Computed values

When vacancy-ordered double perovskite caesium hafnium chloride is calculated with r2SCAN+D3(BJ)-ATM, the volume is 31.0 Å³/atom.
When cubic ordered NiGa₀.₅Al₀.₅ (Fm3̄m) is calculated with MS-PBEl, the volume is 11.9 Å³/atom.
When tetragonal MoZr (P4/nmm) is calculated with GGA-PBEsol, the volume is 18.3 Å³/atom.
We ran PET-OMat-S (machine-learned potential) on tetragonal Zn₂PtBaGe (I4mm) and found that its volume is 22.0 Å³/atom.